Simulation summary

We ran HSE on Pb3Ge2Si in #44 (remark: doubtful: it includes the strain energy of another functional's geometry) and found that its energy of formation is 0.26 eV per atom. Experiment gives unstrained TaB (Cmcm) a band gap of 0 eV (a metal, no gap). We ran rSCAN on CrB-type TaB (+1.6% biaxial strain in (001), no Poisson relaxation) and found that its theoretical band gap is 0.00 eV. We ran r²SCAN on Mg2Zn2S3Se in P3m1 (-1% uniaxial strain along [11-20]) and found that its volume is 21.9 Å³ per atom. When MgHfO3 in #161 is calculated with HSE, the theoretical smallest direct gap is 7.044 eV. We ran r²SCAN on LiS8 in #5 and found that its volume is 21.9 Å³ per atom. We ran HSE on Zr5Ru3 in P4/mmm (-0.75% uniaxial strain along [110]) and found that its volume is 18.4 Å³ per atom. When BaWN3 in #12 is calculated with TPSS (remark: doubtful: it includes the strain energy of another functional's geometry), the energy of formation is -0.57 eV per atom. We ran HSE on CoPdNi2 in #123 (remark: doubtful: it relaxed to a cell whose proportions differ from the given one's by over 8%; without LO-TO splitting) and found that its top optical phonon is 253 cm⁻¹. We ran r²SCANh on AgCu2PSe4 in #121 and found that its volume is 21.7 Å³ per atom. We ran GGA-PBEsol on Al7As4Sb3 in #160 (remark: without LO-TO splitting) and found that its top optical phonon is 371 cm⁻¹. When Cs2AgAuCd2Se4 in #12 is calculated with r²SCAN, the density is 5.870 g/cm³, the mean distance to the nearest neighbour is 2.762 Å, the lattice constant a is 14.57 Å, the lattice constant b is 6.641 Å, the lattice constant c is 6.498 Å and the β of the conventional cell is 90.04 °. When Hf3Nb5Ru4 in I4/mmm is calculated with HSE, the energy of formation is -0.37 eV per atom.